First-principles data

MoS$_3$SeW (P3m1, No. 156), neutral molybdenum antisite on the tungsten site, 24-atom cell, from the pure elements by PBE+D3(BJ) -> formation energy -0.29 eV
AlBiInSb (R3m, No. 160), neutral aluminum antisite on the antimony site, 28-atom cell, from the pure elements by r2SCAN meta-GGA (remark: doubtful: it includes the strain energy of another functional's geometry) -> formation energy 2.16 eV
GeIn$_2$O$_7$Si (Cm, No. 8), neutral hydrogen interstitial, 33-atom cell, from the pure elements by DFT (PBE) -> formation energy 0.61 eV
Ba$_2$O$_6$SnTi (Amm2, No. 38), neutral barium-site vacancy, 30-atom cell, from the pure elements by rSCAN (remark: doubtful: it includes the strain energy of another functional's geometry) -> formation energy 9.80 eV
BeCTeTi (R3m, No. 160), neutral carbon-site vacancy, 28-atom cell, from the pure elements by DFT (PBEsol) -> formation energy -2.08 eV
InAl3O6 (R3), neutral O vacancy (3-fold site), 40-atom cell, from the pure elements by DFT (PBE) -> formation energy 6.06 eV
Hf4N3 (R3m), neutral N vacancy (site 1 of 3), 28-atom cell, Hf-rich by DFT (PBE) (remark: doubtful: it includes the strain energy of another functional's geometry) -> formation energy 0.04 eV
MoN$_2$W (P3m1, No. 156), neutral tungsten-site vacancy, under +1% of biaxial strain in the (0001) plane, 36-atom cell, from the pure elements by optB88-vdW (remark: doubtful: it includes the strain energy of another functional's geometry) -> formation energy -1.58 eV
GeSiTi$_2$ (P2/m, No. 10), neutral germanium-site vacancy, 24-atom cell, from the pure elements by DFT (PBE) -> formation energy 1.78 eV
CaPd2P2 (I4/mmm), neutral Ca vacancy, 25-atom cell, from the pure elements by PET-OMAD-S (machine-learned potential) -> formation energy 3.25 eV
Ru2RhNiAl4 (Pmm2), neutral Ni-on-Al antisite (next to 6 Al, 2 Rh and 6 Ru), 32-atom cell, from the pure elements by DFT (PBEsol) -> formation energy 2.14 eV
LiC (Immm), neutral Li vacancy, 32-atom cell, Li-rich by DFT (PBE) -> formation energy 4.18 eV
Cd$_2$SSe (R3m, No. 160), neutral sulfur antisite on the selenium site, 28-atom cell, from the pure elements by DFT (PBEsol) -> formation energy -0.16 eV
AsGa$_3$Sb$_2$ (I$\bar{4}$m2, No. 119), neutral gallium-site vacancy (next to 4 Sb), 30-atom cell, from the pure elements by DFT (PBEsol) -> formation energy 1.84 eV
CGe$_3$Si$_4$ (Pm, No. 6), neutral carbon-site vacancy (site 2 of 2), 32-atom cell, from the pure elements by PET-OMat-S (machine-learned potential) -> formation energy 0.47 eV
NbS2 (P63/mmc), neutral S vacancy, 24-atom cell, S-rich by PBE+D3(BJ) -> formation energy 2.73 eV
Cu$_2$GaO$_4$Sc (P$\bar{3}$m1, No. 164), neutral gallium-site vacancy, 32-atom cell, from the pure elements by DFT (PBEsol) -> formation energy 6.66 eV
AuInO$_2$ (R$\bar{3}$m, No. 166), neutral oxygen-site vacancy, 28-atom cell, from the pure elements by DFT (PBEsol) -> formation energy 2.52 eV
GeO$_8$Si$_3$ (C2, No. 5), neutral silicon-site vacancy (site 2 of 2), 48-atom cell, from the pure elements by PBE+D3 (remark: doubtful: it includes the strain energy of another functional's geometry) -> formation energy 15.79 eV
AlBAs2 (R3m), neutral As-on-Al antisite, 28-atom cell, from the pure elements by DFT (PBE) (remark: doubtful: it includes the strain energy of another functional's geometry) -> formation energy 2.19 eV
AlInPSb (R3m, No. 160), neutral indium-site vacancy, 28-atom cell, from the pure elements by r2SCAN+rVV10 (remark: doubtful: it includes the strain energy of another functional's geometry) -> formation energy 4.18 eV
Heusler Co2MnGa (Fm-3m), neutral Mn-on-Co antisite, 32-atom cell, from the pure elements by PET-OMat-S (machine-learned potential) -> formation energy 0.47 eV
CGeSi$_2$ (P3m1, No. 156), neutral carbon antisite on the germanium site (site 1 of 2), 32-atom cell, from the pure elements by DFT (PBEsol) (remark: doubtful) -> formation energy -1.11 eV
BiSbSeTe$_2$ (R3m, No. 160), neutral tellurium-site vacancy (next to 3 Bi), 35-atom cell, from the pure elements by PET-MAD-S 1.6+D3(BJ) (machine-learned potential) -> formation energy 1.77 eV
O$_2$Si (I$\bar{4}$, No. 82), neutral oxygen-site vacancy (site 1 of 2), 36-atom cell, O-rich by RPBE (remark: doubtful: it includes the strain energy of another functional's geometry) -> formation energy 4.71 eV
zinc-blende BP (F$\bar{4}$3m, No. 216), neutral boron-site vacancy, 54-atom cell, P-rich by rSCAN (remark: doubtful: it includes the strain energy of another functional's geometry) -> formation energy 3.11 eV
S$_2$Ti (I4$_1$/amd, No. 141), neutral sulfur-site vacancy, 24-atom cell, S-rich by rSCAN (remark: doubtful: it includes the strain energy of another functional's geometry) -> formation energy 1.94 eV
Si$_3$Sr$_5$ (Fmmm, No. 69), neutral silicon-site vacancy (8-fold site), 32-atom cell, Si-rich by PET-OMat-S (machine-learned potential) -> formation energy 1.46 eV
NZr (P6$_3$/mmc, No. 194), neutral zirconium-site vacancy, 36-atom cell, N-rich by DFT-LDA (remark: doubtful: it includes the strain energy of another functional's geometry) -> formation energy 0.42 eV
Mo$_2$N$_4$TaW (P2/m, No. 10), neutral tungsten antisite on the molybdenum site (site 1 of 2), 32-atom cell, from the pure elements by DFT (PBEsol) -> formation energy 0.49 eV
S$_4$SnZr (Pc, No. 7), neutral sulfur antisite on the tin site, 24-atom cell, from the pure elements by PET-MAD-S 1.6 (machine-learned potential) -> formation energy 2.56 eV
NbS$_2$Se$_2$Sn (P3m1, No. 156), neutral sulfur self-interstitial, 24-atom cell, from the pure elements by MACE-MPA-0 (machine-learned potential) (remark: doubtful: it includes the strain energy of another functional's geometry) -> formation energy 1.40 eV